Formula & Method & Remark & Result \\
\hline
one Re atom on free-standing graphene with a six-atom hole (one ring) whose 6 rim atoms each carry one H & r²SCAN+rVV10 & this method missed its lab check; a lower state that displaces an atom of the sheet isn't counted & energy at the most stable site relative to bulk Re 7.15 eV; energy at the global minimum site vs. adatom on the pristine sheet -0.64 eV \\
single Re atom on freestanding monolayer 1H-MoS$_{2}$ with one Mo and its six coordinating S atoms removed & r²SCAN+rVV10 & this method missed its lab check; includes a lasting relaxation of the sheet; the empty opening is metastable & energy relative to bulk Re at the transition state for passing through 0.56 eV; energy difference between the penetration transition state and an adatom on the pristine sheet, positive if the transition state is higher -5.70 eV \\
1H-TaS$_{2}$ monolayer, free-standing, with one top-side S point vacancy and one Re atom & rev-vdW-DF2 & the same calculation in r2SCAN+rVV10 missed its lab check & energy at the most stable site relative to bulk Re 2.44 eV; energy relative to bulk Re at the transition state for passing through 4.73 eV; energy at the global minimum site vs. adatom on the pristine sheet 0.59 eV; energy difference between the penetration transition state and an adatom on the pristine sheet, positive if the transition state is higher 2.87 eV \\